First-principles data

Calculations on a free-standing porous h-BN monolayer (one six-atom ring missing, 6 edge atoms capped with one H each) interacting with a single Cl<sub>2</sub> molecule (noncovalently adsorbed) with r²SCAN+rVV10 (remark: the molecule can also react with the sheet) yield a Cl-Cl bond length in the molecule of 2.026 Å, a largest displacement of an atom of the sheet of 0.20 Å and a net spin moment of 0.00 μB.